* HfTi2C2N (No. 156), neutral C vacancy (VC) (next to 6 Ti), 54-atom host supercell, chemical potentials taken from the elemental phases: vdW-DF2 (remark: doubtful: it includes the strain energy of another functional's geometry) energy of formation 1.36 eV
* CaMg3Al8 (P3m1), neutral Al vacancy (site 4 of 4), 36-atom cell, from the pure elements: SCAN+rVV10 (remark: doubtful: it includes the strain energy of another functional's geometry) energy of formation 0.62 eV
* CaBi2O4 (No. 12): vdW-DF3-opt2 computed lowest direct bandgap 2.016 eV
* In2SnBi2 (C2/m), Al substituting for Sn, 25% Al: r²SCAN (remark: doubtful) mean density of states in a window of roughly ±0.4 eV centred on EF 0.435 states/eV per atom